Calculated properties

Within DFT (PBEsol), rhombohedral CdCoO2 [R-3m] (+2.4% biaxial strain in the (0001) plane) (remark: doubtful: the average over energy may be far from the value at the Fermi level itself, and can even change the other way) is found to have a DOS within ~0.2 eV of E_F of 1.098 states/eV per atom.
AuBr [P42/ncm] was studied in DFT-LDA, where its elastic stiffness coefficient c33 equals 27.36 GPa, its elastic stiffness coefficient c44 equals 8.06 GPa and its ν_H equals 0.335.
monoclinic Zn2CdGa2GeO8 [Cm] (-1.5% uniaxial strain along [010], other dimensions held) was studied in PET-MAD-S 1.6 (machine-learned potential), where its strain energy equals 2.078 meV/atom and its tension-positive uniaxial stress equals -4.008 GPa.
rhombohedral PbHgSe2 [R3m] was studied in PBE+D3, where its frequency of the lowest Γ-point optical mode (negative values denote imaginary frequencies) equals 15.46 cm⁻¹.
Within DFT (PBEsol), monoclinic Ag5CuSn2 [Pm] (+0.5% uniaxial strain along [100]) is found to have a DOS within ~0.2 eV of E_F of 0.267 states/eV per atom, a strain energy of 0.119 meV/atom and a tension-positive uniaxial stress of 0.412 GPa.
trigonal Si6C5Ge [P31m] was studied in HSE06 hybrid DFT, where its calculated direct band gap equals 2.312 eV.
Within PET-OMat-S (machine-learned potential), orthorhombic CrMoN2 [Pmm2] is found to have a bulk modulus of 351 GPa.
Within DFT (PBEsol), tetragonal SrMg2N2 [P4mm] (-0.5% uniaxial strain along [100]) is found to have a frequency of the lowest Γ-point optical mode (negative values denote imaginary frequencies) of 58.79 cm⁻¹, a one-third of the trace of the high-frequency dielectric tensor of 5.702 and an orientationally averaged refractive index in the long-wavelength limit of 2.388.
HfSnO4 [Cmmm] (+2.4% uniaxial strain along [100], other dimensions held) was studied in PET-OMAD-S (machine-learned potential) (remark: without LO-TO splitting), where its highest-frequency Γ mode without LO–TO splitting equals 724 cm⁻¹.
BaCaTi2O6 [P4/mmm] was studied in r2SCAN meta-GGA (remark: doubtful), where its direction-averaged hole mass m_h (harmonic mean) equals 1.218 m0.
Within PET-MAD-S 1.6 (machine-learned potential), GaBAsSb [P3m1] (remark: doubtful: it relaxed to a cell whose proportions differ from the given one's by over 8%) is found to have a volume of 21.1 Å3/atom.
B2 CdAg was studied in DFT (PBEsol), where its elastic stiffness coefficient c44 equals 57.97 GPa and its ν_H equals 0.399.
rhombohedral RuFe3Si4 [R3] was studied in PET-OMat-S (machine-learned potential), where its elastic stiffness coefficient c44 equals 111.6 GPa.
Within DFT-LDA, tetragonal CaPbHf2O6 [P4/mmm] is found to have a calculated band gap of 3.19 eV.
trigonal LaIn2N3 [P-3m1] was studied in DFT (PBE) (remark: doubtful: the gap is so narrow that the bands may be inverted), where its conduction-band effective mass equals 0.12 m0.
Within LAK, rhombohedral In3Al2NSb4 [R3m] (remark: doubtful: it includes the strain energy of another functional's geometry) is found to have a formation energy from the elements of 0.08 eV atom⁻¹.